Simulation summary

[r2SCAN] V2RhGa [P4/mmm] (remark: With all its spins parallel, the crystal lies 33 meV per spin above this order in r2SCAN, which is far less than in the model. So its spins don't follow the model, and none of these values can be relied on): mean combined spin moment of each V atom and the polarization it induces = 1.36 μ_B
[r2SCAN+U] FeTlSbF6 [P1]: mean combined spin moment of each Fe atom and the polarization it induces = 4 μ_B
[r2SCAN] ZnRuTaO6 [P42nm]: mean combined spin moment of each Ru atom and the polarization it induces = 2.88 μ_B
[r2SCAN+rVV10] GdAt2Cl [C2/m]: mean combined spin moment of each Gd atom and the polarization it induces = 7 μ_B